DFT results

Task: estimate the PBEsol result for Ta3SnSi [Cmmm, orthorhombic].
Answer: volumetric mass density 13.21 g cm⁻³, average nearest-neighbor distance 2.617 Å, a 9.857 Å, lattice parameter b 9.992 Å, c-axis length 3.522 Å and mean first-shell distance at the Ta site 2.920 Å